First-principles data

DFT-LDA gives Sc6PAs5(010) surface (space group C2/m) (film 11.4 angstroms in thickness) (remark: doubtful: it includes the strain energy of another functional's geometry) a surface energy σ of 1.6 J/m2.